{"compound": "NbOF3 (niobium oxide trifluoride)", "space_group": "Cmcm", "method": "r2SCAN+rVV10", "rms atomic displacement of niobium per Cartesian direction at 298 K [Å]": 0.075, "rms atomic displacement of oxygen per Cartesian direction at 298 K [Å]": 0.100, "rms atomic displacement of fluorine per Cartesian direction at 298 K [Å]": 0.125}
{"compound": "YCrO4 (yttrium chromate(V))", "space_group": "I4122", "method": "r2SCAN+U", "rms atomic displacement of yttrium per Cartesian direction at 298 K [Å]": 0.070, "rms atomic displacement of chromium per Cartesian direction at 298 K [Å]": 0.067, "rms atomic displacement of oxygen per Cartesian direction at 298 K [Å]": 0.096}
{"compound": "BiMnS2Cl", "space_group": "Pnma", "method": "r2SCAN", "rms atomic displacement of bismuth per Cartesian direction at 298 K [Å]": 0.110, "rms atomic displacement of manganese per Cartesian direction at 298 K [Å]": 0.116, "rms atomic displacement of sulfur per Cartesian direction at 298 K [Å]": 0.098, "rms atomic displacement of chlorine per Cartesian direction at 298 K [Å]": 0.123}
{"compound": "CdBeTe2", "space_group": "Cm", "method": "r2SCAN+rVV10", "rms atomic displacement of cadmium per Cartesian direction at 298 K [Å]": 0.133, "rms atomic displacement of beryllium per Cartesian direction at 298 K [Å]": 0.117, "rms atomic displacement of tellurium per Cartesian direction at 298 K [Å]": 0.107}
{"compound": "Ag2MgCr2O8", "space_group": "Amm2", "method": "r2SCAN", "rms atomic displacement of silver per Cartesian direction at 298 K [Å]": 0.130, "rms atomic displacement of magnesium per Cartesian direction at 298 K [Å]": 0.141, "rms atomic displacement of chromium per Cartesian direction at 298 K [Å]": 0.116, "rms atomic displacement of oxygen per Cartesian direction at 298 K [Å]": 0.150}
{"compound": "InSn2Se4", "space_group": "I-42d", "method": "r2SCAN+rVV10", "rms atomic displacement of indium per Cartesian direction at 298 K [Å]": 0.146, "rms atomic displacement of tin per Cartesian direction at 298 K [Å]": 0.128, "rms atomic displacement of selenium per Cartesian direction at 298 K [Å]": 0.128}
{"compound": "BaAg2GeTe3Se", "space_group": "P1", "method": "r2SCAN+rVV10", "rms atomic displacement of silver per Cartesian direction at 298 K [Å]": 0.258, "rms atomic displacement of barium per Cartesian direction at 298 K [Å]": 0.136, "rms atomic displacement of germanium per Cartesian direction at 298 K [Å]": 0.119, "rms atomic displacement of tellurium per Cartesian direction at 298 K [Å]": 0.136, "rms atomic displacement of selenium per Cartesian direction at 298 K [Å]": 0.139}
{"compound": "SnV4O12", "space_group": "C2", "method": "r2SCAN", "rms atomic displacement of tin per Cartesian direction at 298 K [Å]": 0.092, "rms atomic displacement of vanadium per Cartesian direction at 298 K [Å]": 0.105, "rms atomic displacement of oxygen per Cartesian direction at 298 K [Å]": 0.140}
{"compound": "Ag3SbSe2S2", "space_group": "C2", "method": "r2SCAN+rVV10", "rms atomic displacement of silver per Cartesian direction at 298 K [Å]": 0.178, "rms atomic displacement of antimony per Cartesian direction at 298 K [Å]": 0.116, "rms atomic displacement of selenium per Cartesian direction at 298 K [Å]": 0.142, "rms atomic displacement of sulfur per Cartesian direction at 298 K [Å]": 0.136}
{"compound": "cubic chromium(III) nitride", "method": "r2SCAN", "rms atomic displacement of chromium per Cartesian direction at 298 K [Å]": 0.051, "rms atomic displacement of nitrogen per Cartesian direction at 298 K [Å]": 0.058}
{"compound": "TbCrO4 (terbium chromate(V))", "space_group": "I4122", "method": "r2SCAN+U", "rms atomic displacement of terbium per Cartesian direction at 298 K [Å]": 0.068, "rms atomic displacement of chromium per Cartesian direction at 298 K [Å]": 0.066, "rms atomic displacement of oxygen per Cartesian direction at 298 K [Å]": 0.095}
{"compound": "tetragonal lead(II) tellurite", "method": "r2SCAN", "rms atomic displacement of lead per Cartesian direction at 298 K [Å]": 0.111, "rms atomic displacement of tellurium per Cartesian direction at 298 K [Å]": 0.093, "rms atomic displacement of oxygen per Cartesian direction at 298 K [Å]": 0.127}
{"compound": "MgHgS2", "space_group": "Pna21", "method": "r2SCAN", "rms atomic displacement of magnesium per Cartesian direction at 298 K [Å]": 0.123, "rms atomic displacement of mercury per Cartesian direction at 298 K [Å]": 0.163, "rms atomic displacement of sulfur per Cartesian direction at 298 K [Å]": 0.120}
{"compound": "BeZnGe2As4", "space_group": "I-4", "method": "r2SCAN", "rms atomic displacement of beryllium per Cartesian direction at 298 K [Å]": 0.097, "rms atomic displacement of zinc per Cartesian direction at 298 K [Å]": 0.096, "rms atomic displacement of germanium per Cartesian direction at 298 K [Å]": 0.082, "rms atomic displacement of arsenic per Cartesian direction at 298 K [Å]": 0.082}
{"compound": "CuHg2BS4", "space_group": "I-4", "method": "r2SCAN", "rms atomic displacement of copper per Cartesian direction at 298 K [Å]": 0.125, "rms atomic displacement of mercury per Cartesian direction at 298 K [Å]": 0.148, "rms atomic displacement of boron per Cartesian direction at 298 K [Å]": 0.090, "rms atomic displacement of sulfur per Cartesian direction at 298 K [Å]": 0.098}
{"compound": "Sr3La(CN2)2F5", "space_group": "Cm", "method": "r2SCAN", "rms atomic displacement of strontium per Cartesian direction at 298 K [Å]": 0.091, "rms atomic displacement of lanthanum per Cartesian direction at 298 K [Å]": 0.078, "rms atomic displacement of carbon per Cartesian direction at 298 K [Å]": 0.100, "rms atomic displacement of nitrogen per Cartesian direction at 298 K [Å]": 0.127, "rms atomic displacement of fluorine per Cartesian direction at 298 K [Å]": 0.103}